DFT results

* InGaZnO4 in a low-density amorphous state at 5.24 g/cm³, Zn atom (bonded to 4 O; 3.81 Å from the defect) at an O vacancy (charge +2; the missing O was bonded to 1 In, 1 Ga and 1 Zn; nearest metals Zn at 2.2 Å, Ga at 3.0 Å, Zn at 3.4 Å, In at 3.4 Å and Zn at 3.4 Å): r2SCAN meta-GGA (remark: not checked against measurements; a learned potential made the glass; the structure isn't a minimum in HSE06; includes a lasting rearrangement of the glass; without the cell's charged background, about 0.2 eV higher per unit of positive charge; with the core hole its sign may differ) initial-state Zn 1s core-level binding energy shift relative to the Zn average in the defect-free film -0.22 eV, initial-state zinc 1s core-electron binding energy minus that of the same atom without the defect -0.44 eV